Calculated properties

orthorhombic cobalt monophosphide by DFT-r2SCAN -> formation energy -0.52 eV/atom [measured: formation enthalpy = -35 kcal/mol, or -0.759 eV/atom (298 K)]
Ge2 Hf1 O8 Si1 (Pmmm) by mBJ -> electron effective mass 0.43 m_e
platinum silicide (PtSi) (P4/nmm) by MS2 -> density of states within about 0.2 eV of the Fermi level 0.122 states/eV per atom
Fe1 Ni6 Pd1 (P4/mmm), +1.5% (001) biaxial strain by DFT-PBEsol -> lattice constant a 3.595 Å, lattice constant c 6.920 Å, density 9.553 g/cm³, mean distance to the nearest neighbour 2.467 Å, shortest distance from Ni to its first shell of neighbours 2.443 Å, longest distance from Ni to its first shell of neighbours 2.548 Å